First-principles data

N_Si substitutional defect near the nitrided SiO₂/4H-SiC(11-20) interface, Δz = 2.3 Å into 4H-SiC from interface 1 by HISS (remark: one site in one model; includes a wider rearrangement of the stack; the same calculation in HSE06 missed its lab check) => (+1/0) charge transition level above the VBM of 4H-SiC 1.99 eV
Si vacancy near the interface of Al₂O₃ on the (0001) face of 4H-SiC, site bound to 4 C in 4H-SiC, 4.0 Å from interface 2, where its (000-1) carbon face meets Al₂O₃ by DFT-r2SCAN (remark: one site in one model; a metastable level in HSE06; the defect moves or rebonds away from this site; includes a wider rearrangement of the stack; involves a charge that breaks a bond of the interface's own; a broken-symmetry spin state; the same calculation in HSE06 missed its lab check) => (0/-1) charge transition level above the VBM of 4H-SiC 1.55 eV